Simulation summary

| Compound | Symmetry | Case | Theory | Volume per atom [Å3/atom] |
|---|---|---|---|---|
| ordered In₀.₇₅Ga₀.₂₅Se | No. 156 | - | r²SCAN+D3(BJ) | 28 |
| La₆AgAuO₁₂ | No. 12 | -3% equibiaxial strain in (001) | MACE-MPA-0 (machine-learned potential) | 16 |
| Ti4TaCrSi4 | P3m1 | - | PBEsol | 16 |
| Pb₄Zn₃Se₇ | No. 160 | P = 2 GPa | PBEsol | 23 |